r2SCAN+rVV10 predicts that the etch step (*N)2SiF2 + CHF3(g) → (*N)SiF3 + *N(CHF2) (CHF3 breaking the Si-N back bond; once the site has reacted with 1 HF; the site also has a dative bond to *NH2) on β-Si3N4(0001) with 6.0 F and 6.0 NH per nm² (1.50 nm² cell) (remark: charges from the smooth valence density) has a net Bader charge on the atoms originating from the gas at the transition state of -0.22 e and a sum of the Bader charges of the atoms from the gas phase (products adsorbed) of -0.54 e.
r2SCAN+rVV10 gives the reaction GaEt3 → GaEt2* + Et* (dissociative adsorption) on bare α-Al2O3(0001) (1.37 nm² cell) (remark: charges from the smooth valence density) a summed Bader charge of the atoms from the gas phase in the adsorbed-product state of -0.11 e.
r2SCAN+rVV10 gives the etch step (*CH2)(*O)2SiF + CH3F(g) → (*CH2)(*O)SiF2 + *OCH3 (CH3F breaking the Si-O back bond; CH2 in place of one of the site's O neighbours) on α-cristobalite SiO2(101) with 4.9 single silanols per nm² (1.63 nm² cell) (remark: charges from the smooth valence density) a net Bader charge on the atoms originating from the gas at the transition state of -0.15 e and a sum of the Bader charges of the atoms from the gas phase (products adsorbed) of -0.28 e.
r2SCAN+rVV10 gives the reaction ZnEt2 → ZnEt* + Et* (dissociative adsorption) on bare (-111) surface of monoclinic ZrO₂ (1.33 nm² supercell) (remark: charges from the smooth valence density) a summed Bader charge of the atoms from the gas phase in the adsorbed-product state of 0.11 e.